{"formula": "tungsten triselenide", "sg": "P-421m", "xc": "DFT-LDA", "remark": "doubtful: it includes the strain energy of another functional's geometry", "energy relative to the P4/mbm phase [meV atom⁻¹]": 84.05}